{"formula": "H2O2 adsorbed on Si(100)-(2×1) with one NH2 and one H per dimer, all NH2 on the same side of the row", "case": "adsorbed as the whole molecule, 0.85 per square nanometre", "xc": "r2SCAN+rVV10", "remark": "at best metastable, as a reacted form is lower in r2SCAN+rVV10", "shortest O-H···N hydrogen bond length, from adsorbate H to acceptor N [Å]": 1.78, "largest adsorption-induced change in O-H bond length [Å]": 0.033, "largest-magnitude change in O-O bond length on adsorption (signed) [Å]": 0.000}
{"formula": "(bis(trimethylsilyl)amido)diethylindium adsorbed on α-cristobalite SiO2(101) with 4.9 single silanols per nm²", "case": "adsorbed as the whole molecule, 0.61 per square nanometre", "xc": "r2SCAN+rVV10", "min. d(H···N), H-bond with surface O-H as the donor [Å]": 1.61, "largest adsorption-induced change in In-N bond length [Å]": 0.052, "largest adsorption-induced change in Si-N bond length [Å]": 0.044, "largest adsorption-induced change in Si-C bond length [Å]": -0.016}
{"formula": "N2H4(ads) on β-Si3N4(0001), surface termination 6.0 NH2/nm² + 6.0 NH/nm²", "case": "adsorbed as the whole molecule, 0.67 per square nanometre", "xc": "r2SCAN+rVV10", "shortest N-H···N hydrogen bond length, from the adsorbate's H to the acceptor [Å]": 2.26, "largest-magnitude change in N-N bond length on adsorption (signed) [Å]": 0.007, "largest adsorption-induced change in N-H bond length [Å]": 0.005}
{"formula": "hexafluorobutadiene adsorbed on hydroxylated α-Al2O3(0001), with 15.3 bridging OH per nm²", "case": "adsorbed as the whole molecule, 0.73 per square nanometre", "xc": "r2SCAN+rVV10", "min. d(H···F), H-bond with surface O-H as the donor [Å]": 2.15}
{"formula": "W(CO)6(ads) on TiN(111) with oxygen termination (1 ML, next nitrogen sites) and an H:O ratio of 1:3 in the terminating layer, H being bound to O", "case": "adsorbed as the whole molecule, 1.08 per square nanometre", "xc": "r2SCAN+rVV10", "remark": "an idealized termination", "min. d(H···O), H-bond with surface O-H as the donor [Å]": 1.95}
{"formula": "SiMe3(NHSiMe3) adsorbed on hydroxylated rutile SnO2(110), with 4.7 terminal OH and 4.7 bridging OH per nm²", "case": "coverage 0.78 per nm², intact", "xc": "r2SCAN+rVV10", "min. d(H···N), H-bond with surface O-H as the donor [Å]": 1.93, "largest adsorption-induced change in Si-N bond length [Å]": 0.020}